Calculated properties

Formula	Space group	Functional	ε′(633 nm)	Dielectric loss factor ε″ at 633 nm wavelength
orthorhombic Ba3Zn2Ga3	Cmcm	r²SCAN	1.7	17
Y3Ni2Cu4	C2/m	r²SCAN	-5.2	17
ScAg8Zn4	I4/mmm	r²SCAN	-15	14
cubic MgCuAuIn	F-43m	r²SCAN	-13	32